We ran optB88-vdW on strontium calcium nitride (SrCaN$_{4}$) (C2) (P = 8 GPa) and found that its density of states within about 0.2 eV of the Fermi energy is 0.412 states/eV per atom.
We ran BEEF-vdW on intermetallic NiPtCuAl$_{3}$ (Pmm2) and found that its density of states within about 0.2 eV of the Fermi energy is 0.454 states/eV per atom.
When potassium cobalt bromide (KCoBr$_{3}$) (P6$_{3}$/mmc) (non-spin-polarized) is calculated with r2SCAN+rVV10, the density of states within about 0.2 eV of the Fermi energy is 1.068 states/eV per atom.
When tantalum niobium molybdenum carbide (TaNb$_{4}$MoC$_{3}$) (Cm) is calculated with PBEsol, the density of states within about 0.2 eV of the Fermi energy is 0.390 states/eV per atom.
When intermetallic VMnAl$_{2}$ (P4/mmm) (+1.5% equibiaxial strain in (001)) is calculated with PBEsol, the density of states within about 0.2 eV of the Fermi energy is 0.679 states/eV per atom, the Fermi velocity averaged over the Fermi surface is 2.953 10⁵ m/s, the spin polarization P close to the Fermi level is -8.61 %, the maximum local spin moment is 2.170 μ_B, the MAE per atom (> 0 for easy axis) is 0.069 meV/atom and the K$_{u}$ is 0.829 MJ/m³.
When intermetallic TiV$_{5}$ (Cmmm) is calculated with PBEsol, the density of states within about 0.2 eV of the Fermi energy is 1.719 states/eV per atom, the Hill shear modulus is 33.58 GPa, the polycrystalline Young's modulus (Hill) is 94.74 GPa, the ν$_{VRH}$ is 0.410, the polycrystalline P-wave velocity is 5.973 km s⁻¹ and the transverse sound velocity v$_{t}$ of the polycrystalline aggregate is 2.328 km s⁻¹.
When Pd3Cd (Pm-3m) is calculated with LAK, the density of states within about 0.2 eV of the Fermi energy is 0.958 states/eV per atom and the Fermi velocity averaged over the Fermi surface is 3.661 10⁵ m/s.
When intermetallic Ta$_{4}$AlSn (I422) is calculated with MS1, the density of states within about 0.2 eV of the Fermi energy is 0.707 states/eV per atom.
We ran OFR2 on intermetallic Ca$_{2}$HfNb$_{3}$Ir$_{4}$ (C222) and found that its density of states within about 0.2 eV of the Fermi energy is 0.391 states/eV per atom.
We ran OFR2 on intermetallic Sc$_{2}$AgLi (Cmcm) (at the lattice parameters of Sc$_{2}$AgZn) and found that its density of states within about 0.2 eV of the Fermi energy is 0.971 states/eV per atom.
We ran PBEsol on Sc4RhCu2In (R-3m) and found that its density of states within about 0.2 eV of the Fermi energy is 0.664 states/eV per atom.
We ran HSE06+D3(BJ) on titanium tin tantalum sulfide (TiSnTaS$_{6}$) (P3m1) (under uniaxial strain of +1% in the [11$\bar{2}$0] direction) and found that its density of states within about 0.2 eV of the Fermi energy is 0.228 states/eV per atom, its strain energy is 0.830 meV/atom and its σ$_{uniaxial}$ (tensile > 0) is 1.457 GPa.
When hafnium cobalt nickel silicide (HfCo$_{2}$NiSi$_{5}$) (P3m1) (+1.6% strain along the [0001] axis, no transverse cell relaxation) is calculated with r2SCAN, the density of states within about 0.2 eV of the Fermi energy is 0.350 states/eV per atom, the strain energy is 2.710 meV/atom and the σ$_{uniaxial}$ (tensile > 0) is 4.050 GPa.
We ran BEEF-vdW on Fe6TlSn (P4/mmm) (spins ferromagnetic) and found that its density of states within about 0.2 eV of the Fermi energy is 0.927 states/eV per atom, its spin polarization P close to the Fermi level is -51.06 % and its maximum local spin moment is 2.562 μ_B.
When iridium germanide (Ir$_{2}$Ge$_{3}$) (C2/c) is calculated with LDA, the density of states within about 0.2 eV of the Fermi energy is 0.262 states/eV per atom.
When CsCl-type PdIn (+3% equibiaxial strain in (111), other strain components zero) is calculated with HSE06, the density of states within about 0.2 eV of the Fermi energy is 0.271 states/eV per atom, the Fermi velocity averaged over the Fermi surface is 13.45 10⁵ m/s, the strain energy is 23.02 meV/atom and the mean biaxial stress (tension positive) is 6.965 GPa.
We ran r2SCAN on titanium tantalum carbide (TiTa$_{2}$C) (Cmmm) (at the lattice parameters of ZrTa$_{2}$C) and found that its density of states within about 0.2 eV of the Fermi energy is 0.657 states/eV per atom and its Fermi velocity averaged over the Fermi surface is 3.306 10⁵ m/s.
When intermetallic MnNi$_{3}$Co$_{3}$Pt (P4mm) is calculated with r2SCAN, the density of states within about 0.2 eV of the Fermi energy is 0.653 states/eV per atom, the spin polarization P close to the Fermi level is -51.31 % and the maximum local spin moment is 3.743 μ_B.
When MnFe3C4 (Pmm2) (on the lattice of MnFe3B4) is calculated with LDA (remark: doubtful: a control may not isolate what it is meant to, or may not be quite as described), the density of states within about 0.2 eV of the Fermi energy is 0.628 states/eV per atom, the spin polarization P close to the Fermi level is -23.35 %, the maximum local spin moment is 1.409 μ_B, the MAE per atom (> 0 for easy axis) is 0.024 meV/atom, the K$_{u}$ is 0.518 MJ/m³ and the M$_{orb}$ for the most magnetic atomic species is -0.009 μ_B.
When intermetallic NbMnNiAl (F$\bar{4}$3m) is calculated with OFR2, the density of states within about 0.2 eV of the Fermi energy is 0.799 states/eV per atom and the Fermi velocity averaged over the Fermi surface is 2.792 10⁵ m/s.
We ran HSE12s on intermetallic Co$_{3}$Pd$_{4}$Ni (Pmm2) (under uniaxial strain of +0.5% in the [010] direction) and found that its density of states within about 0.2 eV of the Fermi energy is 0.333 states/eV per atom, its spin polarization P close to the Fermi level is -38.27 % and its maximum local spin moment is 2.659 μ_B.
We ran r2SCAN on tungstia (WO$_{3}$) (P6/mmm) (at the lattice parameters of UO$_{3}$) and found that its density of states within about 0.2 eV of the Fermi energy is 0.125 states/eV per atom.
When CsTlTaCl6 (P3m1) (-3% biaxial strain in the (0001) plane) is calculated with r2SCAN-L, the density of states within about 0.2 eV of the Fermi energy is 1.048 states/eV per atom, the strain energy is 10.21 meV/atom and the mean biaxial stress (tension positive) is -1.752 GPa.
We ran r2SCAN on intermetallic BaNi$_{3}$ (R$\bar{3}$m) (-3% equibiaxial strain in (0001)) and found that its density of states within about 0.2 eV of the Fermi energy is 0.794 states/eV per atom, its Fermi velocity averaged over the Fermi surface is 3.179 10⁵ m/s, its strain energy is 29.10 meV/atom and its mean biaxial stress (tension positive) is -8.323 GPa.